{"compound": "α-cristobalite SiO2(101) with 4.9 single silanols per nm², after replacing 4.9 OH per nm² by F", "system": "reaction OH(surface) + 1/2 F2(g) → F(surface) + 1/2 O2(g) + 1/2 H2(g), 1.63 nm² cell", "method": "rev-vdW-DF2//r2SCAN+rVV10", "remark": "not checked against measurements", "mean energy of reaction for building up this coverage from zero [eV]": -0.59}
{"compound": "indium gallium zinc oxide InGaZnO4", "space_group": "P2/m", "system": "In monovacancy (V_In), Ga and Zn ordered in rows, charge -2, spin 1/2, on the In site with 6 O at a mean 2.19 Å, about Cs symmetry, nucleus: Ga with 5 O at 1.86 to 2.21 Å, 4.62 Å from the atom with the most spin, mean of 2 alike", "method": "HSE06", "e²qQ/h for ⁶⁹Ga [MHz]": -10.7, "EFG asymmetry parameter η": 0.47, "spin-up minus spin-down electron count in the atom's Voronoi cell [electrons]": 0.000}
{"compound": "individual Ag atom on the (110) surface of Ta", "system": "unreacted with the surface", "method": "PBEsol", "remark": "the same calculation in r2SCAN+rVV10 missed its lab check", "adatom binding energy Eb, free-atom reference (positive = bound) [eV]": 3.35}
{"compound": "cubic rocksalt (B1) AlN with magnesium and titanium substituting 12.5% and 12.5% of the cations, respectively", "system": "stress-free, one quasi-random Al36Mg6Ti6N48 cell", "method": "r2SCAN+rVV10", "remark": "not checked against measurements", "cell length a [Å]": 4.097}